Calculations on the ligand transfer Cl* + Hhfac → hfac* + HCl, which hands hfac to a top Hf atom (originally bonded to 4 O and 3 Cl) on chlorine-terminated m-HfO<sub>2</sub>(-111) with a Cl surface density of 9.2 nm⁻² (1.31 nm² slab cell) with r2SCAN+rVV10 (remark: includes the strain of a crowded layer; the saddle may be that of another motion) yield an oxygen-hafnium distance in the transition-state geometry, for the bond that forms of 2.11 Å, a hydrogen-chlorine distance in the transition-state geometry, for the bond that forms of 1.32 Å, a H-O separation at the saddle point (bond broken in the reaction) of 1.58 Å and a lower bound on the magnitude of the transition-state imaginary frequency of 35 1/cm.